Calculated properties

r²SCAN run on orthorhombic MgCa2P2 (Cmc21), evaluated at temperature T = 600 K finished: κ_ph = 2.0 W/m-K, monoisotopic lattice thermal conductivity = 2.0 W/m-K, lattice thermal conductivity at a crystallite size of 100 nm = 1.7 W/m-K, thermal diffusivity due to phonons = 1.2 mm²/s, C_V per unit volume = 1.71 MJ/(m³ K), heat-capacity-weighted anharmonic phonon linewidth as a percentage of frequency = 3.1
HSE06 + spin-orbit coupling run on rock-salt yttrium arsenide, n-type conduction finished: Seebeck coefficient (1e+18 cm⁻³ doping, 300 K) = -12 μV/K, Seebeck coefficient (1e+19 cm⁻³ doping, 300 K) = -12 μV/K, Seebeck coefficient (1e+20 cm⁻³ doping, 300 K) = -14 μV/K, Seebeck coefficient (1e+21 cm⁻³ doping, 300 K) = -15 μV/K
r²SCAN run on trigonal MoIn2Ba3O9 (P-3m1) finished: static dielectric constant = 37
r²SCAN run on alpha-LiFeO2-type lithium indium oxide finished: conduction-band Fröhlich electron–phonon coupling constant = 1.68, electron-polaron binding energy E_b = 109 meV, effective mass of the electron polaron = 0.42 mₑ, α_h = 4.17, hole polaron binding energy = 279 meV, average LO phonon energy = 64 meV
r2SCAN+rVV10 and r2SCAN run on MoO2Br2 (Cc) finished: square of the largest thickness-shear coupling factor k = 34.7 %, maximum effective transverse piezoelectric coefficient e_31,f = 1.56 C m⁻², highest figure of merit for piezoelectric energy harvesting = 18.5 GPa
r2SCAN+rVV10 run on Ba2HI2F (P-4m2), at 300 K finished: intragrain lattice thermal conductivity along a for a grain size of 100 nm = 2.1 W/m-K, grain-interior phonon thermal conductivity parallel to b at 100 nm grain size = 2.1 W/m-K, single-grain lattice thermal conductivity κ_l (c axis, 100 nm grain) = 1.3 W/m-K
r²SCAN run on orthorhombic Pt2PdSrO6 (Cmmm) finished: cell volume per atom = 12 Å³ per atom
r²SCAN run on orthorhombic GdSr2O4 (Pbam) (remark: may be too low, without LO-TO splitting) finished: ω_max = 490 1/cm
r2SCAN+rVV10 run on WMoS4 (P-6m2) finished: mean on-site force constant Φ_ii of W = 447 N/m, mean on-site force constant Φ_ii of Mo = 423 N/m, mean on-site force constant Φ_ii of S = 219 N/m
r2SCAN + spin-orbit coupling run on ZrP2O6F2 (P-3m1), electrons finished: (PF/τ)_max (300 K) = 8.4 ×10¹⁰ W/(m K² s), (PF/τ)_max (600 K) = 17 ×10¹⁰ W/(m K² s), (PF/τ)_max (900 K) = 26 ×10¹⁰ W/(m K² s)
HSE06 + spin-orbit coupling run on cubic ReBa2NaO6 (Fm-3m), p-type carriers finished: (PF/τ)_max (300 K) = 35 ×10¹⁰ W/(m K² s), (PF/τ)_max (600 K) = 53 ×10¹⁰ W/(m K² s), (PF/τ)_max (900 K) = 56 ×10¹⁰ W/(m K² s)
HSE06 + spin-orbit coupling run on AgCuZnSnSe4 (I-4), holes finished: Seebeck coefficient (1e+18 cm⁻³ doping, 600 K) = 611 μV/K, Seebeck coefficient (1e+19 cm⁻³ doping, 600 K) = 415 μV/K, Seebeck coefficient (1e+20 cm⁻³ doping, 600 K) = 233 μV/K, Seebeck coefficient (1e+21 cm⁻³ doping, 600 K) = 104 μV/K